When the reaction N-H* + HfCl4 → N-HfCl3* + HCl at a full inhibitor layer of pinacolborane (bound by HBpin + H* → BC6H12O2* + H2; 1.7 per nm²), less one molecule per cell, on amorphous Si3N4 with 4.3 NH2 and 4.3 NH per nm² (1.16 nm² cell) is calculated with HSE06-D3(BJ)//r2SCAN+rVV10 (remark: not checked against measurements; its edge-sharing tetrahedra may be unusually reactive; one patch of a glass that a learned potential made; the slab has a lower form), the saddle-point energy relative to the isolated reactants is -1.43 eV, the activation energy Ea referenced to the adsorbed state is 0.87 eV, the change in transition-state energy on inhibition, inhibited minus uninhibited, most favourable site on each surface is 0.06 eV, the ΔEr for forming the adsorbed products from the non-interacting reactants is -1.56 eV and the energy of the separated products relative to the separated reactants is -0.97 eV.

We ran r2SCAN+rVV10 on the reaction C8H17S* → C8H16 + SH* at a full inhibitor layer of 1-octanethiol (bound by OctSH → C8H17S* + ½ H2; 5.7 per nm²) on bare Ru(0001) surface (1.57 nm² of surface per supercell) (remark: this method missed its lab check on layers' densities and losses) and found that its reaction barrier is 1.63 eV, its reaction energy to the adsorbed products is 1.22 eV, its E_rxn, separated final state is 2.44 eV and its ΔE_des (gaseous product) is 1.21 eV.